First-principles data

According to PBE+D3(BJ), a neutral Se-on-S antisite defect (next to 3 Zr) in ZrSnS2Se2 in P3m1 (supercell size: 24 atoms) has a mean radial displacement of the defect's first coordination shell (positive outward) of 0.029 Å and a largest displacement magnitude among host-lattice atoms of 0.034 Å.
At the PBE level, a neutral Ge vacancy in ordered Ge0.5Sn0.5O2 in P2_1/c (supercell size: 36 atoms) shows a mean radial displacement of the defect's first coordination shell (positive outward) of 0.124 Å and a largest displacement magnitude among host-lattice atoms of 0.327 Å.
According to PBE, a neutral Sb-on-In antisite defect (site 1 of 3) in ordered In0.5Ga0.5P0.5Sb0.5 in P3m1 (supercell size: 36 atoms) has a mean radial displacement of the defect's first coordination shell (positive outward) of 0.119 Å and a largest displacement magnitude among host-lattice atoms of 0.158 Å.
According to r²SCAN, a neutral Hf-on-Ti antisite defect (next to 2 N and 4 O) in ordered Hf1.5Ti1.5N2O3 in Amm2 (supercell size: 48 atoms) has a mean radial displacement of the defect's first coordination shell (positive outward) of 0.075 Å and a largest displacement magnitude among host-lattice atoms of 0.123 Å.
At the r²SCAN level, a neutral C vacancy (site 1 of 4) in ordered Ge0.5Si2Sn0.5C2 in P3m1 (supercell size: 30 atoms) shows a mean radial displacement of the defect's first coordination shell (positive outward) of -0.259 Å and a largest displacement magnitude among host-lattice atoms of 1.410 Å.
At the PBEsol level, a neutral Ge vacancy in WGeSi in I4mm (27-atom cell) shows a mean radial displacement of the defect's first coordination shell (positive outward) of -0.036 Å and a largest displacement magnitude among host-lattice atoms of 0.221 Å.
According to r²SCAN, a neutral O vacancy in layered lithium niobite (supercell size: 32 atoms) has a mean radial displacement of the defect's first coordination shell (positive outward) of 0.036 Å and a largest displacement magnitude among host-lattice atoms of 0.080 Å.
At the PBEsol level, a neutral Si vacancy (site 2 of 2) in NbTi3Si4 in Pmmm (32-atom cell) shows a mean radial displacement of the defect's first coordination shell (positive outward) of -0.028 Å and a largest displacement magnitude among host-lattice atoms of 0.109 Å.
According to PBE, a neutral In vacancy in InGaO3 in P6_3/mmc (supercell size: 30 atoms) has a mean radial displacement of the defect's first coordination shell (positive outward) of 0.253 Å and a largest displacement magnitude among host-lattice atoms of 0.254 Å.
According to PBEsol, a neutral Cr-on-Mn antisite defect in MnCr2O4 (manganese chromite) in I4_1md (supercell size: 28 atoms) has a mean radial displacement of the defect's first coordination shell (positive outward) of -0.031 Å and a largest displacement magnitude among host-lattice atoms of 0.075 Å.
At the PBEsol level, a neutral Ga vacancy (site 2 of 2) in ordered In0.4Ga0.4Al0.2As in Cm (supercell size: 30 atoms) shows a mean radial displacement of the defect's first coordination shell (positive outward) of -0.342 Å and a largest displacement magnitude among host-lattice atoms of 0.846 Å.
At the PBEsol level, a neutral Sb-on-Ga antisite (site 1 of 3) in Ga3Al2Sb5 in Cm (30-atom cell) shows a mean radial displacement of the defect's first coordination shell (positive outward) of 0.257 Å and a largest displacement magnitude among host-lattice atoms of 0.279 Å.
At the r²SCAN level, a neutral S vacancy (site 2 of 6) in MgCd4ZnS6 in P3m1 (36-atom cell) shows a mean radial displacement of the defect's first coordination shell (positive outward) of -0.452 Å and a largest displacement magnitude among host-lattice atoms of 0.639 Å.
According to r²SCAN, a neutral K vacancy in K2GeAs2 in Ibam (30-atom cell) has a mean radial displacement of the defect's first coordination shell (positive outward) of 0.018 Å and a largest displacement magnitude among host-lattice atoms of 0.332 Å.
At the PBE level, a neutral P vacancy in Al2NP in R3m (under +0.75% of biaxial strain in the (0001) plane (on the ordered crystal's own axes), 28-atom cell) shows a mean radial displacement of the defect's first coordination shell (positive outward) of -0.222 Å and a largest displacement magnitude among host-lattice atoms of 0.351 Å.
At the PBEsol level, a neutral Ge-on-Si antisite defect (site 1 of 2) in ordered Ge0.5Si2.5N4 in I-4 (supercell size: 28 atoms) shows a mean radial displacement of the defect's first coordination shell (positive outward) of 0.087 Å and a largest displacement magnitude among host-lattice atoms of 0.091 Å.